First-principles data

With MS-PBEl, we obtain for a neutral vacancy on the Lu sublattice in LuVNO [P4/mmm, No. 123] (32-atom cell, from the pure elements) (remark: doubtful: it includes the strain energy of another functional's geometry) an E_form of 6.27 eV.

With r²SCAN, we obtain for a neutral vacancy on the Rh sublattice in Ba₄RhO [P2/m, No. 10] (24-atom cell, from the pure elements) an E_form of 0.94 eV.

With MACE-MPA-0 (machine-learned potential), we obtain for a neutral Sn-on-Se antisite in rock-salt SnSe [Fm3̄m, No. 225] (32-atom cell, Sn-rich) an E_form of 0.59 eV.

With r2SCAN+rVV10, we obtain for a neutral N vacancy (next to 6 La) in La3Ni2N3P2 [I4/mmm] (50-atom cell, from the pure elements) an E_form of 2.97 eV.

Calculations on a neutral Sn-on-Ge antisite (site 9 of 13) in ordered Sn₀.₁₂₅Ge₀.₈₁₂₅Si₀.₀₆₂₅ [P3m1, No. 156] (48-atom cell, from the pure elements) with SCAN+rVV10 (remark: doubtful: it includes the strain energy of another functional's geometry) yield an E_form of 0.14 eV.

With HSE06, we obtain for a neutral Pb-on-S antisite (site 3 of 5) in Pb₃Cd₃S₅Se [P1, No. 1] (24-atom cell, from the pure elements) (remark: doubtful: it includes the strain energy of another functional's geometry) an E_form of 3.58 eV.

With HSE06, we obtain for a neutral V vacancy (site 1 of 2) in V2HfTa2C5 [R3m] (40-atom cell, from the pure elements) (remark: doubtful: it includes the strain energy of another functional's geometry) an E_form of 5.01 eV.

With PBEsol+D3, we obtain for a neutral vacancy on the In sublattice (site 2 of 3) in ordered In₀.₇₅Ga₀.₂₅As [P3m1, No. 156] (32-atom cell, from the pure elements) (remark: doubtful: it includes the strain energy of another functional's geometry) an E_form of 3.21 eV.

Calculations on a neutral vacancy on the Zn sublattice (site 1 of 2) in Cu₂Zn₃ [Fdd2, No. 43] (30-atom cell, Zn-rich) with LDA (remark: doubtful: it includes the strain energy of another functional's geometry) yield an E_form of 0.89 eV.

Calculations on a neutral native La interstitial in La₆SnO₁₂ [R3̄, No. 148] (38-atom cell, from the pure elements) with AM05 (remark: doubtful: it includes the strain energy of another functional's geometry) yield an E_form of -7.34 eV.

Calculations on a neutral vacancy on the Te sublattice (7-fold site) in K₃SiTe₃ [C2/m, No. 12] (28-atom cell, from the pure elements) with LDA yield an E_form of 2.02 eV.

Calculations on a neutral Co-on-Cu antisite in Ru2CoCu [P-6m2] (36-atom cell, from the pure elements) with MACE-MPA-0 (machine-learned potential) yield an E_form of -0.02 eV.